First-principles data

| Crystal | Case | Functional | Remark | Transition-state energy (relative to the separated reactants) [eV] |
|---|---|---|---|---|
| amorphous SiO2 surface bearing 4.1 OH groups per nm² | reaction O-[C4H12NSi]* + Hf(OiPr)4 → O-Hf(OiPr)3* + [C4H12NSi]OiPr (Hf(OiPr)4 = tetraisopropoxohafnium) at a full inhibitor layer of bis(dimethylamino)dimethylsilane (bound by SiMe2(NMe2)2 + H* → SiC4H12N* + C2H7N; 2.1 per nm²), less one molecule per cell,, slab cell with a surface area of 1.45 nm² | r2SCAN+rVV10 | not checked against measurements; an unconfirmed saddle; one patch of a glass that a learned potential made; the reference layer relaxed to a lower form; the slab has a lower form | 0.38 |